Calculated properties

hexagonal Ga₂S₃, ε_biax = +2% in the (112̄0) plane, all other strains zero; PBEsol; lowest optical phonon at the zone centre (negative if imaginary) 41.30 cm⁻¹; mean electronic relative permittivity 6.130; long-wavelength refractive index (mean over directions) 2.476 [observed: unstrained Ga2S3 (γ, F-43m): electronic permittivity = 5.8 (298 K, infrared reflectivity)]
CBiO₃ (R3̄m); rVV10; lowest optical phonon at the zone centre (negative if imaginary) 39.24 cm⁻¹